Computed values

According to MS0, Fe7Ge (I4/mmm, #139) has a density of states within about 0.2 eV of the Fermi energy of 0.525 states/eV per atom, a spin polarization P close to the Fermi level of -9.11 % and a maximum atom-resolved spin moment of 2.754 Bohr magnetons.
At the PBEsol level, Au2Ta (Immm, #71) shows a density of states within about 0.2 eV of the Fermi energy of 0.429 states/eV per atom and an average electron speed at the Fermi level of 4.576 10⁵ m/s.
According to r2SCAN, Ni3Se2 (Cmcm) has a density of states within about 0.2 eV of the Fermi energy of 0.775 states/eV per atom.
At the HSE06 level, C11b Cr2Al (I4/mmm) shows a density of states within about 0.2 eV of the Fermi energy of 0.473 states/eV per atom and an average electron speed at the Fermi level of 4.856 10⁵ m/s.
According to optB88-vdW, PdMoTiTa (P4mm, #99) (on the lattice of HfTiMoPd) has a density of states within about 0.2 eV of the Fermi energy of 0.841 states/eV per atom and an average electron speed at the Fermi level of 3.383 10⁵ m/s.
At the BEEF-vdW level, V2W7 (P-3m1) shows a density of states within about 0.2 eV of the Fermi energy of 0.392 states/eV per atom.
At the PBEsol level, AlMoGe (I4mm, #107) shows a density of states within about 0.2 eV of the Fermi energy of 0.647 states/eV per atom and an average electron speed at the Fermi level of 2.930 10⁵ m/s.
According to PBEsol, Co2PdCuO4 (P2/m, #10) has a density of states within about 0.2 eV of the Fermi energy of 0.284 states/eV per atom.
At the PBEsol+D3 level, ordered LaP0.5As0.5 (P4/mmm, #123) shows a density of states within about 0.2 eV of the Fermi energy of 0.113 states/eV per atom.
At the r2SCAN+D3(BJ)-ATM level, Sc3Hf2N4 (R-3m) (-1% uniaxial strain along [0001]) shows a density of states within about 0.2 eV of the Fermi energy of 0.316 states/eV per atom, an E(ε) − E(0) of 1.227 meV atom⁻¹ and a longitudinal stress in uniaxial tension (+) or compression (−) of -3.152 GPa.
According to PBEsol, hexagonal InNi3 (spins ferromagnetic) has a density of states within about 0.2 eV of the Fermi energy of 1.133 states/eV per atom, a spin polarization P close to the Fermi level of -37.12 % and a maximum atom-resolved spin moment of 0.167 Bohr magnetons.
According to HSE06, NiPtBa2S6 (Fm-3m, #225) (at 1 GPa) has a density of states within about 0.2 eV of the Fermi energy of 0.656 states/eV per atom.
According to r2SCAN+SOC, Lu4ZrAg5 (P4/mmm) (+3.6% shear strain between [001] and [110]) has a density of states within about 0.2 eV of the Fermi energy of 0.754 states/eV per atom.
According to HSE06, Pt4ScMgGe2 (Amm2, #38) has a density of states within about 0.2 eV of the Fermi energy of 0.238 states/eV per atom.
At the r2SCAN level, TaNbPdTe6 (Cm) shows a density of states within about 0.2 eV of the Fermi energy of 0.272 states/eV per atom.
According to LDA, Al3Au7 (C2/m, #12) has a density of states within about 0.2 eV of the Fermi energy of 0.240 states/eV per atom.
According to r2SCAN+rVV10, Ir2NiCuAl4 (Amm2) has a density of states within about 0.2 eV of the Fermi energy of 0.287 states/eV per atom.
According to WC, SnAu (Cmmm, #65) has a density of states within about 0.2 eV of the Fermi energy of 0.440 states/eV per atom, an average electron speed at the Fermi level of 11.73 10⁵ m/s and a relative energy vs. the P4/mmm polymorph of 3.83 meV atom⁻¹.
At the LDA level, Ru2MoNb3 (P4/mmm, #123) (remark: doubtful) shows a density of states within about 0.2 eV of the Fermi energy of 0.772 states/eV per atom.
At the optB88-vdW level, SrP6 (Pm-3m, #221) shows a density of states within about 0.2 eV of the Fermi energy of 0.411 states/eV per atom.
At the PBEsol+SOC level, PtCoTi2Si2 (R3m, #160) shows a density of states within about 0.2 eV of the Fermi energy of 0.633 states/eV per atom.
According to PBEsol, Cu4BaAs2 (R-3m, #166) (-1.6% biaxial strain in the (0001) plane) has a density of states within about 0.2 eV of the Fermi energy of 0.327 states/eV per atom, an E(ε) − E(0) of 5.941 meV atom⁻¹ and a half-trace of the in-plane stress tensor (compression negative) of -3.314 GPa.
According to MS-B86bl, MgSnHfN (Cmcm, #63) (on the lattice of HfSnZnN) has a density of states within about 0.2 eV of the Fermi energy of 0.333 states/eV per atom.
At the LDA level, Mn8O (Fm-3m) (remark: doubtful: the cell isn't fully relaxed) shows a density of states within about 0.2 eV of the Fermi energy of 0.991 states/eV per atom, a spin polarization P close to the Fermi level of 28.65 % and a maximum atom-resolved spin moment of 1.125 Bohr magnetons.